Calculated properties

NiWO4 (space group P2/c) (-1.5% biaxial strain in the (100) plane) was studied in DFT-HSE06 (remark: not the ground state), where its total magnetic moment per atom equals 0.33 Bohr magnetons per atom.
Within DFT-r2SCAN, GdSnN (space group P4/nmm) is found to have a total magnetic moment per atom of 2.18 Bohr magnetons per atom.
Within r2SCAN+rVV10, TaMn$_3$S$_8$ (space group R$\bar{3}$m) is found to have a total magnetic moment per atom of 0.82 Bohr magnetons per atom.
Within PBEsol+SOC, FeNi$_2$HgN (space group P4/mmm) is found to have a total magnetic moment per atom of 0.44 Bohr magnetons per atom.
Within BLYP, Ag$_2$CrO$_2$ (space group P$\bar{3}$m1) is found to have a total magnetic moment per atom of 0.54 Bohr magnetons per atom.
Within DFT-HSE06, EuNiZnAl$_2$ (space group Fmm2) is found to have a total magnetic moment per atom of 1.45 Bohr magnetons per atom.
MnAl (space group P4/mmm) was studied in DFT-HSE06, where its total magnetic moment per atom equals 1.84 Bohr magnetons per atom.
Within BLYP+U, plutonium(III) chloride (space group P6$_3$/m) (biaxially strained by +1.5% in the (0001) plane) is found to have a total magnetic moment per atom of 1.25 Bohr magnetons per atom.